According to DD-PBE0 on HSE06 geometries, v_C-Ge_C in diamond (C) (charge -1, spin 1/2, about C2h symmetry, nucleus: C with 4 C at 1.52 to 1.55 Å, 2.44 Å from the atom with the most spin, mean of 4 alike) has a ¹³C isotropic hyperfine parameter a_iso of 8.74 MHz, a dipolar ¹³C hyperfine coupling constant T (A∥ = a_iso + 2T) of 1.95 MHz and a site spin magnetisation (Voronoi-cell integration) of 0.013 electrons.
According to DD-PBE0 on HSE06 geometries, S_C-N_C in 4H-SiC (4H polytype, charge 0, spin 1/2, on the hexagonal site of C and the quasi-cubic site of C, about Cs symmetry, nucleus: C with 4 Si at 1.89 to 1.90 Å, 3.56 Å from the atom with the most spin) (remark: probably depends on the cell's size) has a ¹³C isotropic hyperfine parameter a_iso of 31.6 MHz, a dipolar ¹³C hyperfine coupling constant T (A∥ = a_iso + 2T) of 0.12 MHz and a site spin magnetisation (Voronoi-cell integration) of 0.006 electrons.